First-principles data

| compound | space group | case | method | remark | E_form [eV per atom] |
|---|---|---|---|---|---|
| tetragonal ZnPb4Se4Te | I4mm, No. 107 | - | PBEsol | - | -0.41 |
| Ni2PtSi | Pmma | - | r²SCAN | doubtful: the cell's symmetry or starting geometry may have kept it from a lower structure | -0.37 |
| monoclinic Cu2ZnSiTe3S | Pc, No. 7 | - | HSE06 | - | -0.37 |
| Mg4SSe2Te | C222 | C222 order | BLYP | doubtful: it includes the strain energy of another functional's geometry | -1.39 |
| SrCu4Ge3 | P4/mmm | - | PBEsol+D3(BJ) | doubtful: it includes the strain energy of another functional's geometry | -0.20 |
| Li3BiSe4 | Cmmm | - | PBEsol | - | -0.68 |
| trigonal BaAl2Hf2O8 | P-3, No. 147 | - | PBEsol | doubtful: two programs disagree under PBEsol | -3.20 |
| tetragonal EuAgTeF | P4/nmm, No. 129 | - | r²SCAN | doubtful: it includes the strain energy of another functional's geometry | -2.09 |
| IrTeBr | R3m | - | LDA | - | -0.35 |
| tetragonal Zr4Fe2IrRh | P4/mmm, No. 123 | - | r²SCAN | doubtful: it includes the strain energy of another functional's geometry | -0.50 |
| tetragonal Ba3Hf2O7 | I4/mmm, No. 139 | - | HSE06 | doubtful: it includes the strain energy of another functional's geometry | -3.42 |
| monoclinic FeIr4Ni2Pd | Pm, No. 6 | - | SevenNet-0 (machine-learned potential) | - | 0.05 |
| rhombohedral Mo3Ir2Cu3 | R32, No. 155 | - | r2SCAN+rVV10 | - | 0.14 |
| monoclinic AuAsSe4 | C2/c, No. 15 | - | LDA | doubtful: it includes the strain energy of another functional's geometry | 0.13 |
| orthorhombic Ta3C4 | Immm, No. 71 | - | LDA | doubtful: it includes the strain energy of another functional's geometry | 0.29 |
| tetragonal ZrCrCu | P4/nmm, No. 129 | - | MS-PBEl | not the ground state; doubtful: it includes the strain energy of another functional's geometry | 0.21 |